Simulation summary

According to TASK, O interstitial near the SiO<sub>2</sub>/Si<sub>3</sub>N<sub>4</sub> interface (amorphous Si<sub>3</sub>N<sub>4</sub> layer, 1.5 Å away from interface 2, bonded to 3 silicon atom(s) when the charge is +2 and 2 when it is -2) (remark: one site in one model; one charge is only metastable; the glass itself may hold the carrier; includes a wider rearrangement of the stack; the defect moves or rebonds away from this site; the same calculation in HSE06 missed its lab check) has a defect level (+2/+1) above E<sub>V</sub> of a-Si<sub>3</sub>N<sub>4</sub> of -0.64 eV and a defect level (+1/0) above E<sub>V</sub> of a-Si<sub>3</sub>N<sub>4</sub> of -0.26 eV.